Calculated properties

α-cristobalite silica (space group #92), (100) surface, 7.6-Å-thick slab
functional: PBE0@PBE
IP: 9.61 eV
expt.: SiO2 (amorphous): ionisation energy 9.4 eV